When Au (Fm-3m) is measured, the bulk modulus is 172 GPa. Calculations on Au (Fm-3m) with DFT-LDA yield a bulk modulus of 192 GPa.
With PET-OMat-S (machine-learned potential), we obtain for Sc5In2N7 (I4/mmm) (under uniaxial strain of -0.75% in the [001] direction) an energy relative to the unstrained cell of 0.563 meV/atom and a uniaxial stress, positive in tension of -1.957 GPa.
With rVV10, we obtain for WCr3O12 (Pm) (+3% isotropic strain within the (001) plane) a longest distance from W to its first shell of neighbours of 1.942 Å and a strain normal to the (001) plane of -4.085 %.
With hybrid DFT (HSE06), we obtain for a sheet of Bi2S3 (on the lattice of Bi2Se3) an ionization potential of 6.95 eV.
With GLLB-SC, we obtain for an atomically thin sheet of ordered Sn0.5Ge0.5Bi2S4 a calculated band gap of 1.32 eV.
Calculations on In5GaAl2N8 (Cm) (-2.4% biaxial strain in the (001) plane) with DFT (r2SCAN) yield a hole mass (harmonic mean over directions) of 0.390 m_e, an energy relative to the unstrained cell of 14.11 meV/atom and a mean in-plane stress, positive in tension of -6.904 GPa.
With PET-OMat-S (machine-learned potential), we obtain for Ga7P3Sb4 (R3m) (-1% uniaxial strain along [0001]) a volume of 25.8 Å³/atom.
With vdW-DF2, we obtain for MgSnO3 (Pca21) (using the CdSnO3 cell parameters) an electron effective mass of 0.20 m_e.
Calculations on LiCaP (P-62m) with PET-OMAD-S+D3(BJ) (machine-learned potential) yield a volume of 17.8 Å³/atom.
In experiments on MoSi2 (C11b, I4/mmm) at ambient pressure, a = 3.206, c = 7.845 Å and the density is 6.21 g/cm³. Calculations on alpha-MoSi2 (external pressure of 3 GPa) with DFT (PBEsol) yield a lattice constant a of 3.179 Å, a lattice constant c of 7.799 Å, a density of 6.410 g/cm³, a mean distance to the nearest neighbour of 2.582 Å, a shortest distance from Mo to its first shell of neighbours of 2.591 Å and a longest distance from Mo to its first shell of neighbours of 2.611 Å.
With rVV10, we obtain for SbTaS4 (P-6m2) a calculated band gap of 0.00 eV.
With MACE-MPA-0 (machine-learned potential), we obtain for Fe3Rh4In (Pmmm) a volume of 14.6 Å³/atom.